Computed values

a free-standing (001) film of 6 cation layers cut from polar orthorhombic (Pca21) Hf0.5Zr0.5O2, polar axis c, Hf and Zr in alternate planes, 1×2 cell, with 2 × (OH⁻ added on the positive face and H⁺ added on the negative face), doped with 2 Sc for Hf and 1 O vacancy per 53 Å² cell, dopants in the outermost cation layer at the polarization's negative face by r2SCAN+rVV10 (remark: not checked against measurements) => mean CN_eff(Sc) 4.85, mean Sc bond distance 2.060 Å, ⟨q_Bader⟩ of Sc 2.08 e, minimum distance between scandium atoms 3.72 Å, separation of the closest Sc–V_O pair 2.27 Å, mean change of the bond vectors well away from the dopants 0.01 Å